Q: What does DFT-PBE give for Ir$_2$NiCu$_3$ (#164)?
A: The ρ is 13.56 g/cm^3, the nearest-neighbor distance averaged over all atoms is 2.574 angstrom, the cell parameter a is 2.663 angstrom, the c is 12.64 angstrom and the mean distance between the iridium site and the 12 closest atoms is 2.649 angstrom.

Task: estimate the DFT (LDA) result for ordered Ge$_{0.5}$Sn$_{2.5}$N$_4$ (#6).
Answer: ρ 6.034 g/cm^3, nearest-neighbor distance averaged over all atoms 1.964 angstrom, cell parameter a 8.509 angstrom, lattice parameter b 3.347 angstrom, c 8.620 angstrom and ∠(a, c) of the conventional cell 119.3 degrees

Task: estimate the DFT-PBE result for antimony trioxide (Sb$_2$O$_3$) (#43).
Answer: ρ 3.616 g/cm^3, c 5.016 angstrom and mean distance between the antimony site and the 4 closest atoms 2.379 angstrom
Experiment gives Sb2O3 (valentinite, Pccn) a density of 5.79 g/cm³.

Q: What does DFT-PBEsol give for antifluorite lithium sulfide?
A: The ρ is 1.688 g/cm^3, the nearest-neighbor distance averaged over all atoms is 2.449 angstrom, the cell parameter a is 5.655 angstrom and the mean distance between the sulfur site and the 8 closest atoms is 2.449 angstrom.
Measurements on it find a density of 1.63 g/cm³ (fluorite, X-ray) and a = 5.71 Å (fluorite, X-ray diffraction).